Task: estimate the r2SCAN with the coupling to phonons result for BaSn3 (P63/mmc).
Answer: linear specific heat coefficient at the r2SCAN level 6.40 mJ/(mol K²)

Q: What does r2SCAN with the coupling to phonons give for PtGe<sub>2</sub> (#225)?
A: The linear specific heat coefficient at the r2SCAN level is 4.31 mJ/(mol K²).

Q: What does r2SCAN with the coupling to phonons give for PdCuH (P4/mmm)?
A: The linear specific heat coefficient at the r2SCAN level is 1.55 mJ/(mol K²).

Q: What does r2SCAN with the coupling to phonons give for PdInGaTe3 (P3m1)?
A: The linear specific heat coefficient at the r2SCAN level is 13.41 mJ/(mol K²).

Task: estimate the r2SCAN with the coupling to phonons result for LaCd<sub>3</sub> (#225).
Answer: linear specific heat coefficient at the r2SCAN level 5.33 mJ/(mol K²)

Task: estimate the r2SCAN with the coupling to phonons result for LiRh6SiP3 (P-6m2).
Answer: linear specific heat coefficient at the r2SCAN level 14.42 mJ/(mol K²)

Task: estimate the r2SCAN with the coupling to phonons result for NaCuH3 (I4/mcm).
Answer: linear specific heat coefficient at the r2SCAN level 1.83 mJ/(mol K²)

Q: What does r2SCAN with the coupling to phonons give for Zr<sub>4</sub>Tc<sub>3</sub>Pt (#229)?
A: The linear specific heat coefficient at the r2SCAN level is 9.97 mJ/(mol K²).

Task: estimate the r2SCAN with the coupling to phonons result for RhBe<sub>6</sub> (#187).
Answer: linear specific heat coefficient at the r2SCAN level 4.13 mJ/(mol K²)

Q: What does r2SCAN with the coupling to phonons give for Ac<sub>2</sub>RuZn (#38)?
A: The linear specific heat coefficient at the r2SCAN level is 17.56 mJ/(mol K²).

Task: estimate the r2SCAN with the coupling to phonons result for Ac<sub>3</sub>Rh<sub>2</sub>Au<sub>2</sub> (#65).
Answer: linear specific heat coefficient at the r2SCAN level 18.12 mJ/(mol K²)

Task: estimate the r2SCAN with the coupling to phonons result for Ti<sub>2</sub>CuN (#194).
Answer: linear specific heat coefficient at the r2SCAN level 5.06 mJ/(mol K²)